Computed values

1. baddeleyite titania: HSE06 calculated bandgap 3.8 eV; vs measured: TiO2 (TiO2(B)): band gap 3.0 eV (n-type)
2. Al3 As2 In1 P2 (#25), -1.5% biaxial strain in the (010) plane: GFN1-xTB (tight binding) E(ε) − E(0) 3.438 meV atom⁻¹, mean in-plane normal stress in the tension-positive convention -1.655 GPa
3. Ni10Zn3Si3 (Amm2), +0.75% biaxial strain in the (010) plane: PBEsol a-axis lattice constant 7.420 angstrom, unit-cell parameter b 6.290 angstrom, c 7.519 angstrom, density 8.208 g/cm3, average nearest-neighbour interatomic distance 2.349 angstrom, shortest Ni nearest-neighbour distance 2.280 angstrom
4. Mo2 S1 Se3 (#156), +1% biaxial strain in the (0001) plane: PBE+D3(BJ) reciprocal of the direction-averaged inverse hole effective mass 0.816 m_0, E(ε) − E(0) 2.748 meV atom⁻¹, mean in-plane normal stress in the tension-positive convention 2.342 GPa
5. Zn8S5Se3 (P3m1), +2% uniaxial strain along [1-100], other dimensions held: PBEsol electron effective mass 0.14 m_0
6. B1 Co2 Cr1 Si1 (#63): PBE a-axis lattice constant 2.588 angstrom, unit-cell parameter b 10.07 angstrom, c 7.936 angstrom
7. ZrSi (Fm-3m), on the lattice of ZrAs: PBE density of states N(E) averaged over approximately E_F ± 0.2 eV 0.260 states/eV per atom, avg. Fermi velocity v_F 4.290 10⁵ m/s, Voigt–Reuss–Hill shear modulus 43.19 GPa, Young's modulus (Voigt–Reuss–Hill average) 113.0 GPa, elastic tensor component C11 230.4 GPa, elastic tensor component C12 32.49 GPa
8. Ge1 S4 Sn1 (#82), +1.6% uniaxial strain along [100]: PBE (remark: doubtful) reciprocal of the direction-averaged inverse hole effective mass 0.621 m_0